Computed values

Formula  Space group  Functional  Calculated band gap [eV]
tetragonal MnCo3Fe2  P4mm  r²SCAN  0.00